DFT results

We ran HSE06 + one-dimensional multiphonon theory on Al on Ga's site next to interstitial O in InGaZnO4 (P2/m) (with its cations ordered, net spin 1 μB at charge -1 and 0 μB at charge -2, in a metastable form at charge -2) (remark: one charge is never the lowest (negative U); the pair isn't bound at some charges; one vibration describes it poorly; from an extrapolated curve; other routes probably dominate; such values missed their lab check badly, and real capture can be far faster) and found that its σp (direct multiphonon, 300 K, q = -2) is 3.4e-18 cm², its σp (direct multiphonon, 150 K, q = -2) is 1.9e-18 cm², its σp (direct multiphonon, 450 K, q = -2) is 1e-17 cm², its direct multiphonon rate coefficient for hole capture at T = 300 K into the defect with initial charge q = -2 is 2.8e-11 cm³/s and its activation energy of the hole capture cross section near 300 K for charge state -2 is 0.05 eV.
We ran RPBE on rescaled PBEsol geometries on tungsten(701) surface (Im3̄m) (unreconstructed (100) vicinal) (remark: not checked against measurements) and found that its specific surface energy is 3.8 J/m2. As measured, W (Im-3m) has a mean surface energy of 2.8 J/m² (solid-vapor surface).
We ran HSE06 on a Si_3≡C• defect near the interface of SiO₂ on the polar faces of 4H-SiC (0.8 Å into the 4H-SiC from interface 2, the C face, (000-1), of 4H-SiC against SiO2, total charge +1, reaction: among the atoms of C-H + H on an anion, a step that breaks O-H and forms C-H) (remark: one path at one site in one model; the reactants have a lower arrangement; this method missed its lab check) and found that its energy of reaction (final minus initial state) is 0.97 eV.
When the elementary step Si₂Cl₆* → SiCl₂SiCl₃* + Cl* on NbSi₂(101̄2) (Si termination) with CH₃ pre-adsorbed at 6.5 per nm² (surface cell area 1.53 nm²) is calculated with harmonic transition-state theory on optB88-vdW//rev-vdW-DF2 (remark: the same calculation in rev-vdW-DF2 missed its lab check on clean surfaces' barriers; the surface itself rearranges; the layer rearranges into a higher form than its reference, and a lower one may exist; may include a further rebuilding of the surface; no saddle, and the path may rise further; may be too fast, as any rise to the separated fragments isn't counted), the log10 of the rate constant of the forward reaction in s⁻¹ at 200 °C is -5.7, the log10 of the rate constant of the forward reaction in s⁻¹ at 300 °C is -2.7 and the log10 of the rate constant of the forward reaction in s⁻¹ at 400 °C is -0.6.
When an O atom (bonded to 3 In and 1 Zn at 1.95 to 2.52 Å) in a-InGaZnO (In:Ga:Zn = 10:1:1) (quenched, defect-free, sample ID 5) is calculated with r2SCAN with semicore states (remark: such values missed their lab check; a learned potential made the glass), the C_Q (e²qQ/h) of ¹⁷O is -2.87 MHz.
We ran PBEsol on perovskite-type SrZrO₃ with 2 La and 1 vacancy, both on the Sr sublattice, per 8 formula units (lowest-energy configuration found, zero stress, space group Pm, pseudocubic axes with a ≤ b ≤ c) (remark: the same calculation in r2SCAN+rVV10 missed its lab check; the cell is polar, so this may be a frozen ferroelectric's response) and found that its soft-mode frequency (E ∥ a) is 218 1/cm, its soft phonon frequency for polarization along b is 225 1/cm, its frequency of the c-polarised soft phonon is 216 1/cm, its soft-mode fraction of the ionic dielectric constant along a is 0.14, its relative contribution of the soft mode to the lattice dielectric constant along b is 0.13 and its soft-mode share of the c-axis lattice permittivity is 0.11.
We ran one-shot HSE06 on r2SCAN+rVV10 orbitals and geometries on an isolated TiO₂(101) slab of 6 cation layers cleaved from bulk anatase (I41/amd) ((2×1) slab cell, clean, 2 Al-for-Ti substitution and 1 V_O per 39 Å² surface unit cell, dopants at the slab centre) (remark: not checked against measurements; one-shot gaps come out too wide in this compound; the k-mesh can miss a band edge) and found that its electron affinity (EA) at the higher-vacuum-level face is 4.25 eV, its electron affinity χ at the face with the lower vacuum level is 4.09 eV and its calculated band-gap energy (counting any surface states) is 4.2 eV.
When monolayer MgBr₂ on monolayer GaSe in antiparallel AbbA BaC stacking (site letters run upward, cations lowercase and anions uppercase, layers constrained to equal in-plane lattice constants) is calculated with HSE06 on r2SCAN+rVV10 geometries (remark: not checked against measurements), the calculated band-gap energy is 2.8 eV.